Simulation summary

| formula | space group | system | functional | remark | result | expt. |
|---|---|---|---|---|---|---|
| vacancy-ordered double perovskite Cs₂TiBr₆ | - | cell parameters taken from Cs₂ZrBr₆ | DFT-PBEsol | without LO-TO splitting | top zone-centre optical mode 248 cm⁻¹ | - |
| Nowotny–Juza LiZnAs | - | - | DFT (LDA) | - | computed lowest direct bandgap 0.757 eV | band gap = 1.51 eV |
| Be₂TeSe | No. 65 | - | DFT-PBEsol | - | static dielectric constant 8.1 | - |
| B2PSb | R3m | +1% uniaxial strain along [0001] | DFT-PBEsol | - | lowest Γ-point phonon frequency excluding acoustic modes (imaginary reported as negative) 81.45 cm⁻¹; lattice thermal conductivity (κxx + κyy + κzz)/3 at 300 K 110.0 W/(m K); basal-plane (⊥ c) lattice thermal conductivity at T = 300 K 143.2 W/(m K); mean phonon thermal conductivity κph at 300 K, excluding phonon-isotope scattering 131.1 W/(m K) | - |
| Sr₅TeSe₄ | No. 139 | at p = 1 GPa | DFT-HSE06 | - | computed band gap 2.68 eV | - |
| CuAg | No. 227 | - | DFT-r2SCAN | - | atomic volume 14.6 Å³ per atom | - |
| CsPbTlCl₆ | No. 149 | biaxially strained by -1% in the (112̄0) plane | DFT-PBEsol | without LO-TO splitting | top zone-centre optical mode 237 cm⁻¹ | - |
| HfTa₂Zr₃N₆ | No. 187 | cell parameters taken from HfTa₂Nb₃N₆ | DFT-PBEsol | - | bulk resistivity at room temperature 25.4 μΩ cm | - |
| TiMoN₂ | No. 141 | cell parameters taken from TiNbN₂ | MS1 | - | electronic density of states near the Fermi level (within about 0.2 eV) 0.605 states/eV per atom | - |
| Ti₃Sn | No. 59 | - | HISS | - | electronic density of states near the Fermi level (within about 0.2 eV) 0.722 states/eV per atom | - |
| ZrW₂N₃ | No. 155 | - | OFR2 | - | formation enthalpy -0.89 eV atom⁻¹ | - |
| Ti₅VAu₂ | No. 115 | - | r2SCAN+D3(BJ)-ATM | - | formation enthalpy -0.35 eV atom⁻¹ | - |
| rock-salt CaO | - | biaxially strained by +1% in the (110) plane | MGGAC | - | computed lowest direct bandgap 4.837 eV | unstrained CaO (NaCl structure, Fm-3m): smallest direct gap = 6.88 eV (2 K, at X) |
| CdMg₃Se₃Te | No. 160 | - | SevenNet-l3i5 (machine-learned potential) | - | modulus of rigidity (Hill average) 16.17 GPa; isotropic Young's modulus in the Voigt–Reuss–Hill (VRH) scheme 42.90 GPa; c11 66.49 GPa; c12 30.68 GPa; c13 26.19 GPa; c33 71.12 GPa | - |
| Ti6GaSi | P-6m2 | - | PET-OMat-S (machine-learned potential) | - | c11 73.98 GPa; c12 205.6 GPa; c13 90.25 GPa; c33 205.7 GPa; c44 59.09 GPa | - |
| Hg₄SeTe₃ | No. 115 | - | PET-MAD-S 1.6 (machine-learned potential) | - | lowest Γ-point phonon frequency excluding acoustic modes (imaginary reported as negative) 18.55 cm⁻¹ | - |
| Sr₃Fe₂PbO₉ | No. 164 | - | DFT-PBEsol | doubtful: it relaxed to a cell whose proportions differ from the given one's by over 8% | electronic density of states near the Fermi level (within about 0.4 eV) 0.276 states/eV per atom; spin polarisation near the Fermi level -53.44 %; modulus of rigidity (Hill average) 55.80 GPa; isotropic Young's modulus in the Voigt–Reuss–Hill (VRH) scheme 135.1 GPa; c11 208.7 GPa; c12 68.69 GPa | - |
| TaRuPtPd | No. 47 | - | PET-MAD-S 1.6 (machine-learned potential) | - | atomic volume 15.1 Å³ per atom | - |
| In3Ga2As5 | I-4m2 | - | DFT-r2SCAN | - | lowest Γ-point phonon frequency excluding acoustic modes (imaginary reported as negative) 46.59 cm⁻¹; lattice thermal conductivity (κxx + κyy + κzz)/3 at 300 K 16.10 W/(m K); basal-plane (⊥ c) lattice thermal conductivity at T = 300 K 18.12 W/(m K); mean phonon thermal conductivity κph at 300 K, excluding phonon-isotope scattering 16.17 W/(m K) | - |
| HfPt2O6 | P-31m | - | DFT-r2SCAN | - | atomic volume 11.4 Å³ per atom | - |
| La₂AgIn₃ | No. 156 | - | DFT-HSE06 | - | computed band gap 0.00 eV | - |
| XeF₂ | No. 139 | at p = 6 GPa | DSH+SOC | - | computed band gap 5.53 eV | - |
| dreyerite (BiVO₄) | - | under uniaxial strain of +1.6% in the [100] direction, other dimensions fixed | DFT-PBEsol | - | energy difference ΔE with respect to the unstrained lattice 2.099 meV per atom; uniaxial stress (tension positive) 2.840 GPa | - |
| TaIrCo4 | F-43m | - | DFT-PBEsol | - | lowest Γ-point phonon frequency excluding acoustic modes (imaginary reported as negative) 104.0 cm⁻¹ | - |
| FeBi2 | I4/mcm | - | PET-OMat-S (machine-learned potential) | - | c44 13.36 GPa; Poisson's ratio (Hill) 0.385; longitudinal acoustic velocity (polycrystalline average) 2.878 km/s; polycrystalline shear wave velocity 1.246 km/s; Debye temperature from elastic constants 145.9 K | - |
| Ce₂Rh | No. 166 | - | TM | - | computed band gap 0.00 eV | - |
| Mg₂HgZn₅Te₈ | No. 156 | - | PBEsol+D3(BJ) | - | hole effective mass mh* harmonically averaged over directions 0.265 m0 | - |
| YZn₂Ga₂ | No. 139 | - | SevenNet-l3i5 (machine-learned potential) | - | atomic volume 18.6 Å³ per atom | - |
| Cs2BaCd2O4 | C2/m | - | DFT (LDA) | doubtful: it includes the strain energy of another functional's geometry | formation enthalpy -1.70 eV atom⁻¹ | - |
| Cd5HgS4Se2 | P3m1 | - | DFT-r2SCAN | without LO-TO splitting | top zone-centre optical mode 291 cm⁻¹ | - |
| VMnGa | I4mm | - | DFT-r2SCAN | - | lowest Γ-point phonon frequency excluding acoustic modes (imaginary reported as negative) 193.9 cm⁻¹ | - |
| W₃MoS₃Se₅ | No. 156 | - | GFN1-xTB (tight binding) | doubtful: it relaxed to a cell whose proportions differ from the given one's by over 8% | atomic volume 18.2 Å³ per atom | - |